Simulation summary

[r2SCAN] amorphous InGaZnO4 of low density (5.53 g/cm³), 16 O atoms (those within 4 Å of the defect) at an O vacancy holding two H (charge 0; as two H on metals; the missing O was bonded to 4 In; nearest metals In at 2.1 Å, In at 2.3 Å, In at 2.3 Å, In at 2.5 Å and Zn at 3.5 Å) (remark: not checked against measurements; a learned potential made the glass; the structure isn't a minimum in HSE06): average initial-state O 1s core-level binding energy shift relative to the same atoms in the defect-free structure = -0.03 eV